First-principles data

1. hydrogen-terminated silicon (110) with one Si-H bond per top-layer atom, etch step (*Si)(*SiH)2SiH + CF2(g) → (*SiH)2SiH-CF2-*Si (CF2 inserting into the Si-Si back bond), 1.25 nm² cell: transition-state theory on HSE06-D3(BJ)//r2SCAN+rVV10 (remark: r2SCAN+rVV10 missed its lab check on barriers) log10 of the rate of crossing the barrier in s⁻¹ (from the gas at 1 Torr, per free site, 25 °C) -23.5, log10 of the rate of crossing the barrier in s⁻¹ (from the gas at 1 Torr, per free site, 250 °C) -12.9, log10 of the rate of crossing the barrier in s⁻¹ (from the gas at 1 Torr, per free site, 600 °C) -7.2, log10 of the rate constant of crossing the barrier in s⁻¹ (from the adsorbed state, 25 °C) -15.5
2. a-SiO2 carrying 1.4 free OH nm⁻², ligand transfer O* + NbCl5 → O-NbCl4* + Cl*, which hands Cl to a top Si atom (originally bonded to 4 O), 1.45 nm² cell: transition-state theory on ωB97M-V//r2SCAN+rVV10 (remark: not checked against measurements; a higher saddle may lie on the way; a lower path may exist; one patch of a glass that a learned potential made; the site is in a strained three-membered ring; the surface is metastable, as it has a lower form) log10 of the rate of crossing the barrier in s⁻¹ (from the gas at 1 Torr, per free site, 150 °C) 1.0, log10 of the rate of crossing the barrier in s⁻¹ (from the gas at 1 Torr, per free site, 250 °C) 0.8, log10 of the rate of crossing the barrier in s⁻¹ (from the gas at 1 Torr, per free site, 350 °C) 0.7, log10 of the rate constant of crossing the barrier in s⁻¹ (from the adsorbed state, 150 °C) 2.1, log10 of the rate constant of crossing the barrier in s⁻¹ (from the adsorbed state, 250 °C) 4.1, log10 of the rate constant of crossing the barrier in s⁻¹ (from the adsorbed state, 350 °C) 5.4